At the PBEsol level, perovskite-type SrTiO3 in which calcium replaces 4 of the strontium atoms in 8 formula units (one quasi-random cell, (001) film clamped to the lattice of SrMoO3, space group Pm) (remark: not checked against measurements; the perovskite cell's tilts and polarity may come from its cation order; for one orientation of the dopants) shows a strain energy relative to the stress-free cell of 31.8 meV per formula unit. At the r²SCAN+rVV10 level, anatase TiO2 with 1 Zr for Ti in 8 formula units ((001) film at +2% biaxial strain, space group P2) (remark: not checked against measurements) shows a strain energy relative to the stress-free cell of 24.6 meV per formula unit and a mean in-plane stress (positive if tensile) of 5.3 GPa. According to r²SCAN+rVV10, rutile-phase TiO2 ((001) film, -1% epitaxial strain, P42/mnm structure) (remark: not checked against measurements) has a strain energy relative to the stress-free cell of 7.6 meV per formula unit and a mean in-plane stress (positive if tensile) of -4.1 GPa. At the r²SCAN+rVV10 level, rutile TiO2 ((001) film strained 25% of the way to the lattice of IrO2, space group P42/mnm) (remark: not checked against measurements) shows a strain energy relative to the stress-free cell of 2.7 meV per formula unit, a mean in-plane stress (positive if tensile) of -2.4 GPa and an imposed biaxial strain (positive if tensile) of -0.60 %. According to r²SCAN+rVV10, Ruddlesden-Popper Ca2HfO4 ((001) film at -2% biaxial strain, space group Pbca) (remark: not checked against measurements) has a strain energy relative to the stress-free cell of 65.4 meV per formula unit and a mean in-plane stress (positive if tensile) of -4.6 GPa. At the PBEsol level, rutile TiO2 with 1 Sn for Ti in 8 formula units ((110) film at 0% biaxial strain, space group C2/m) (remark: not checked against measurements) shows a strain energy relative to the stress-free cell of 0.0 meV per formula unit and a mean in-plane stress (positive if tensile) of 0.0 GPa. At the PBEsol level, rock-salt MgO with 4 Be for Mg in 16 formula units (one quasi-random cell, (001) film at -1% biaxial strain, space group P1) (remark: not checked against measurements) shows a strain energy relative to the stress-free cell of 2.9 meV per formula unit and a mean in-plane stress (positive if tensile) of -2.6 GPa. At the r²SCAN+rVV10 level, Al-substituted rutile TiO2 (16-f.u. supercell, 2 Al_Ti, 1 oxygen vacancy) ((101) film, biaxial strain ε = +1%, minimum-energy configuration among those sampled, P1) (remark: not checked against measurements; the rutile cell can't hold a distortion that may lower it; for one orientation of the dopants) shows a strain energy relative to the stress-free cell of 6.7 meV per formula unit and a mean in-plane stress (positive if tensile) of 3.3 GPa. At the r²SCAN+rVV10 level, La-substituted rutile TiO2 (8-f.u. supercell, 2 La_Ti, 1 oxygen vacancy) ((110) film, biaxial strain ε = +2%, minimum-energy configuration among those sampled, P1) (remark: not checked against measurements; the rutile cell is partly reconstructed; for one orientation of the dopants) shows a strain energy relative to the stress-free cell of 20.0 meV per formula unit and a mean in-plane stress (positive if tensile) of 4.2 GPa. According to PBEsol, MgO (halite structure) (coherent (111) epilayer on NbN substrate, SG R-3m) (remark: not checked against measurements) has a strain energy relative to the stress-free cell of 68.8 meV per formula unit, a mean in-plane stress (positive if tensile) of 13.5 GPa and an imposed biaxial strain (positive if tensile) of 4.06 %. According to LDA, Al-substituted anatase TiO2 with 2 Al on the Ti sublattice and 1 vacancy on the O sublattice per 8 f.u. (lowest arrangement found, (101) film at 0% biaxial strain, space group P-1) (remark: not checked against measurements; the anatase cell is partly reconstructed; for one orientation of the dopants; its symmetry isn't settled) has a strain energy relative to the stress-free cell of 0.0 meV per formula unit and a mean in-plane stress (positive if tensile) of 0.0 GPa. At the r²SCAN+rVV10 level, rutile TiO2 with 1 Ti replaced by Ge in a supercell of 8 formula units (film of Cm symmetry, (110) orientation, epitaxially clamped to RuO2) (remark: not checked against measurements; for one orientation of the dopants) shows a strain energy relative to the stress-free cell of 98.9 meV per formula unit, a mean in-plane stress (positive if tensile) of 7.9 GPa, a strain imposed on the film's plane through the basal lattice constant (positive if tensile) of -2.15 % and a strain imposed on the film's plane through lattice constant c (positive if tensile) of 5.48 %. According to PBEsol, rutile-phase TiO2 ((110) film clamped to the lattice of RhO2, space group Cmm2) (remark: not checked against measurements) has a strain energy relative to the stress-free cell of 70.7 meV per formula unit, a mean in-plane stress (positive if tensile) of 2.3 GPa, a strain imposed on the film's plane through the basal lattice constant (positive if tensile) of -2.74 % and a strain imposed on the film's plane through lattice constant c (positive if tensile) of 4.78 %. At the LDA level, rutile TiO2 with 1 Hf for Ti in 8 formula units ((110) film at +2% biaxial strain, space group Cm) (remark: not checked against measurements; for one orientation of the dopants; its symmetry isn't settled) shows a strain energy relative to the stress-free cell of 33.1 meV per formula unit and a mean in-plane stress (positive if tensile) of 7.8 GPa. At the PBEsol level, rocksalt MgO with 2 Mg replaced by Be in a supercell of 16 formula units ((111) thin film clamped to the VN substrate lattice, modeled by one SQS in space group P1) (remark: not checked against measurements) shows a strain energy relative to the stress-free cell of 31.0 meV per formula unit, a mean in-plane stress (positive if tensile) of -10.3 GPa and an imposed biaxial strain (positive if tensile) of -2.75 %. According to PBEsol, RP-structured Ca2TiO4 ((001) film, +2% epitaxial strain, P42/ncm structure) (remark: not checked against measurements) has a strain energy relative to the stress-free cell of 28.2 meV per formula unit and a mean in-plane stress (positive if tensile) of 2.4 GPa.